First-principles data

With r2SCAN meta-GGA, we obtain for Y5CuIn4 (space group P4/mmm) a V/N of 25 Å3/atom. Calculations on UCoGa5 (space group P4/mmm) with r2SCAN meta-GGA yield a ρ × λ (worst axis) of 20.6 ×10⁻¹⁶ Ω m². With r2SCAN+rVV10, we obtain for C10H18Al2N2O12 (space group C2) an electric field gradient Vzz at N of -8.63 ×10²¹ V/m², an EFG asymmetry parameter η at the N site of 0.06, an unsigned quadrupole coupling constant (QCC) of N of 4.27 MHz, a highest NQR transition frequency for N of 3.26 MHz, an electric field gradient Vzz at Al of 1.30 ×10²¹ V/m² and an EFG asymmetry parameter η at the Al site of 0.55. Calculations on Rh2PtSn4 (space group R-3m) with r2SCAN meta-GGA yield a volume-normalised absorption cross-section of a small spherical particle in water over 400–700 nm of 15 μm²/μm³ and a volume-normalised absorption cross-section of a small spherical particle in water over 700–1350 nm of 6.7 μm²/μm³. Calculations on Na2FeS2 (space group Ibam) with r2SCAN meta-GGA yield a distance to the convex hull of 3 meV per atom, a cohesive energy Ec of 3.60 eV/atom and a theoretical density of 2.71 g/cm³. With r2SCAN meta-GGA, we obtain for Sc2MgZr (space group P4mm) a V/N of 24 Å3/atom. Calculations on the 151Eu Mössbauer spectrum of Eu3AsSe2 (space group Immm) with r2SCAN+rVV10 yield a ⟨δ⟩ relative to EuF3 of -8.1 mm/s. With r2SCAN meta-GGA, we obtain for Ca6TiO8 (space group Fm-3m) a V/N of 14 Å3/atom. With r2SCAN meta-GGA, we obtain for NbRuGa (space group P63/mmc) a reflectance at 450 nm of 65 %, a reflectance at 550 nm of 61 %, a reflectance at 633 nm of 59 % and a reflectance at 650 nm of 60 %. Calculations on Sr3Pd2Sb3 (space group Cmcm) with r2SCAN+rVV10 yield a modulus of rigidity of 35.4 GPa, a modulus of elasticity in tension of 88.7 GPa, a Poisson's ratio σ of 0.25, a theoretical density of 6.53 g/cm³, an incompressibility K of 59.4 GPa and an elastic anisotropy index Aᵁ of 0.03. With r2SCAN meta-GGA, we obtain for Ca2Pt3AuAl4 (space group P-4m2) an Im ε_inter at ħω = 0.5 eV of 111, an Im ε_inter at ħω = 0.75 eV of 71, an Im ε_inter at ħω = 1 eV of 44, an Im ε_inter at ħω = 1.25 eV of 27, an Im ε_inter at ħω = 1.5 eV of 20 and an Im ε_inter at ħω = 2 eV of 12. With r2SCAN meta-GGA, we obtain for SrScCu2 (space group P4/mmm) a distance between nearest copper atoms of 2.59 Å, a nearest-neighbour Sc–Cu distance of 2.77 Å and a nearest-neighbour Sr–Cu distance of 3.32 Å.